Calculated properties

- TiN(111), with a full layer of NH in the places of the next N, Ti atom (in Cl3Ti; bonded to 3 Cl, and to 3 N of the surface) of the adsorbed product of the step N-H* + TiCl4 → N-TiCl3* + HCl, coverage 1.08 per nm²: PBEsol ΔSCF on r2SCAN+rVV10 geometries (remark: its lab check passed, but had no case like this; an idealized termination; the product may have lower forms; less sure for a transition metal in a compound) core-level Ti 2p3/2 binding-energy shift (relative to the substrate's own line) 0.94 eV